Simulation summary

[r2SCAN + transition-state theory with a kT/h prefactor] Ge dangling bond backed by two Si and one Ge near the interface of SiO2 on relaxed Si0.25Ge0.75(001), 0.9 Å into the Si0.25Ge0.75 from interface 1, total charge 0, reaction: Ge-H → H in one of that atom's back bonds (remark: one path at one site in one model; the same calculation in HSE06 missed its lab check): log10 of the zero-point-corrected forward rate per second (at 125 °C) = -6.4, log10 of the zero-point-corrected forward rate per second (at 400 °C) = 1.7
[HISS + transition-state theory with a kT/h prefactor] intact Al–O bond near the interface between Al2O3 and 4H-SiC(0001), 1.3 Å into the amorphous Al2O3 from interface 1, the Si face, (0001), of 4H-SiC against Al2O3, total charge 0, reaction: among the atoms of Al-O + HF, a step that breaks O-H and forms O-H (remark: one path at one site in one model; a more direct path may be much lower; not checked against measurements): log10 of the zero-point-corrected forward rate per second (at 125 °C) = -0.3, log10 of the zero-point-corrected forward rate per second (at 400 °C) = 5.3, log10 of the zero-point-corrected reverse rate per second (at 125 °C) = 4.7, log10 of the zero-point-corrected reverse rate per second (at 400 °C) = 8.3
[r2SCAN + transition-state theory with a kT/h prefactor] Si dangling bond with three Si back-bonds in the near-interface region of Si(001) covered by HfO2, 0.7 Å into the Si from interface 2, the lower (001) face of Si against HfO2, total charge -1, reaction: Si-H → H in one of that atom's back bonds (remark: one path at one site in one model; a carrier stays in the bands, so the reacting atoms have another charge; the same calculation in HSE06 missed its lab check): log10 of the zero-point-corrected forward rate per second (at 125 °C) = -4.6, log10 of the zero-point-corrected forward rate per second (at 400 °C) = 2.8, log10 of the zero-point-corrected reverse rate per second (at 125 °C) = 6.4, log10 of the zero-point-corrected reverse rate per second (at 400 °C) = 9.3
[r2SCAN + transition-state theory with a kT/h prefactor] regular silicon–oxygen bond near the interface of monoclinic HfO2(001) on amorphous SiO2, 0.6 Å into the amorphous SiO2 from interface 1, total charge 0, reaction: Si-O + HCl → Si-Cl + H-O (remark: one path at one site in one model; the bonds that change differ from those named; an end point may not be fully relaxed; not checked against measurements): log10 of the zero-point-corrected forward rate per second (at 125 °C) = -12.0, log10 of the zero-point-corrected forward rate per second (at 400 °C) = -1.6, log10 of the zero-point-corrected reverse rate per second (at 125 °C) = 6.1, log10 of the zero-point-corrected reverse rate per second (at 400 °C) = 9.1